Simulation summary

r²SCAN run on La2Sr2O2Te3 [C2/m] finished: average La-site bond length (first coordination sphere) = 2.125 Å